## AlMe2Cl adsorbed on amorphous SiO2 with 2.1 OSiMe3 and 2.1 OH per nm², molecular adsorption, coverage 0.69 nm⁻²
ωB97M-V//r²SCAN+rVV10 results
remark: not checked against measurements; distant slab atoms move, so it may depend on the cell's size; one small patch, and a learned potential made the glass; counts from the monomer, though the vapour can be largely dimers; the surface is metastable, as it has a lower form
E_slab+ads − E_slab − E_ads,free: -1.40 eV

## HN(CH3)2 on Al/Sc-terminated Al3Sc(111)
r²SCAN+rVV10//rev-vdW-DF2 results
remark: the same calculation in rev-vdW-DF2 missed its lab check
chemisorption or physisorption energy (negative if bound): -1.22 eV
formation energy taking CH4(g), NH3(g) and H2(g) as reference states: 0.89 eV

## F2 adsorbate on OH/NH-terminated β-Si3N4(0001) (6.0 OH nm⁻², 6.0 NH nm⁻²), molecular adsorption, coverage 0.67 nm⁻²
r²SCAN+rVV10 results
remark: not checked against measurements; the surface is metastable, as it has a lower form; at best metastable, as a reacted form is lower in r2SCAN+rVV10
E_slab+ads − E_slab − E_ads,free: -0.20 eV

## HBr adsorbed on Si(111)-(1×1)-H with monolayer H termination of the top Si atoms, molecular adsorption, coverage 0.87 nm⁻²
RPBE-D3//r²SCAN+rVV10 results
remark: not checked against measurements
E_slab+ads − E_slab − E_ads,free: -0.15 eV

## H2 on wurtzite ZnO(0001) hydroxylated with 5.6 bridging OH per square nanometre, molecular adsorption, coverage 0.92 nm⁻²
rev-vdW-DF2//r²SCAN+rVV10 results
remark: not checked against measurements; the slab has an unscreened polarization field
E_slab+ads − E_slab − E_ads,free: -0.06 eV

## SF6(ads) on clean Ru(0001), molecular adsorption, coverage 0.99 nm⁻²
r²SCAN+rVV10 results
remark: this method missed its lab check; at best metastable, as a reacted form is lower in r2SCAN+rVV10
E_slab+ads − E_slab − E_ads,free: -0.31 eV

## (1,5-cyclooctadiene)dimethylplatinum adsorbed on bare Cu(111), coverage 1.14 per nm², intact
r²SCAN+rVV10 in VASP results
remark: this method missed its lab check
E_slab+ads − E_slab − E_ads,free: -1.14 eV

## SO2(ads) on clean Mo(110), molecular adsorption, coverage 0.89 nm⁻²
r²SCAN+rVV10 results
remark: this method missed its lab check; at best metastable, as a reacted form is lower in r2SCAN+rVV10
E_slab+ads − E_slab − E_ads,free: -3.56 eV

## SiI3N(CH3)2 adsorbed on Si-terminated Mo5Si3(110)
rev-vdW-DF2 results
remark: this method missed its lab check
chemisorption or physisorption energy (negative if bound): -1.03 eV
E_form relative to CH4, NH3, SiH4, HI and H2 gases: -1.69 eV

## GaEt3 adsorbed on bare α-Al2O3(0001), molecular adsorption, coverage 0.73 nm⁻²
HSE06-D3//r²SCAN+rVV10 results
remark: not checked against measurements; at best metastable, as a reacted form is lower in r2SCAN+rVV10
E_slab+ads − E_slab − E_ads,free: -2.37 eV

## trisilylamine adsorbed on fluorinated monoclinic HfO2(001), with 7.6 bridging F per nm², molecular adsorption, coverage 0.95 nm⁻²
ωB97M-V//r²SCAN+rVV10 results
remark: not checked against measurements; one of several forms of this termination; the surface is metastable, as it has a lower form; at best metastable, as a reacted form is lower in r2SCAN+rVV10
E_slab+ads − E_slab − E_ads,free: -1.05 eV

## TiI3 adsorbed on Al-terminated γ-TiAl(110)
optB88-vdW//rev-vdW-DF2 results
remark: the same calculation in rev-vdW-DF2 missed its lab check
chemisorption or physisorption energy (negative if bound): -3.04 eV
formation energy, ΔE_form, using solid Ti, HI gas and H2 gas as references: -5.66 eV

## H2S adsorbed on Ge(111)-(1×1)-H with monolayer H termination of the top Ge atoms, molecular adsorption, coverage 0.80 nm⁻²
rev-vdW-DF2//r²SCAN+rVV10 results
remark: not checked against measurements
E_slab+ads − E_slab − E_ads,free: -0.12 eV

## CoCp2 adsorbed on Co/Si-terminated CoSi(100)
RPBE//rev-vdW-DF2 results
remark: the same calculation in rev-vdW-DF2 missed its lab check
chemisorption or physisorption energy (negative if bound): -0.29 eV
formation energy, ΔE_form, using solid Co, CH4 gas and H2 gas as references: 13.28 eV

## octafluorocyclobutane adsorbed on bare NiSi(010), in the setting Pnma, whose b is the shortest axis, molecular adsorption, coverage 0.89 nm⁻²
r²SCAN+rVV10 results
remark: not checked against measurements; the thin slab distorts; the surface is metastable, as it has a lower form; at best metastable, as a reacted form is lower in r2SCAN+rVV10
E_slab+ads − E_slab − E_ads,free: -0.38 eV

## HNEtMe adsorbed on bare C54-TiSi2(001), molecular adsorption, coverage 0.64 nm⁻²
rev-vdW-DF2 results
remark: not checked against measurements; the thin slab distorts; the surface is metastable, as it has a lower form
E_slab+ads − E_slab − E_ads,free: -1.38 eV

## N2H4 precursor or gas species adsorbed on hydroxylated anatase TiO2(001), terminal OH site density 4.7/nm², molecular adsorption, coverage 0.78 nm⁻²
r²SCAN+rVV10 results
remark: not checked against measurements; the real surface's reconstruction is left out
E_slab+ads − E_slab − E_ads,free: -1.17 eV

## AlH2(hfac) adsorbed on Al-terminated θ-CuAl2(001), hfac: hexafluoroacetylacetonate
rev-vdW-DF2 results
remark: this method missed its lab check
chemisorption or physisorption energy (negative if bound): -2.73 eV
formation energy relative to Al(s), H2O(g), CH4(g), HF(g) and H2(g): 6.06 eV

## CHD* on Ir(211), chd: 1,3-cyclohexadiene
RPBE//rev-vdW-DF2 results
remark: the same calculation in rev-vdW-DF2 missed its lab check
chemisorption or physisorption energy (negative if bound): -2.04 eV
formation energy relative to CH4(g) and H2(g): 5.22 eV

## CO adsorbed on Si0.5Ge0.5(100)-(2×1), with one H on each dimer atom, coverage 0.82 per nm², intact
RPA+rSE@PBEsol//r²SCAN+rVV10 results
remark: not checked against measurements; probably bound too strongly, as single excitations are large; one random arrangement of the alloy; at best metastable, as a reacted form is lower in r2SCAN+rVV10
E_slab+ads − E_slab − E_ads,free: -0.14 eV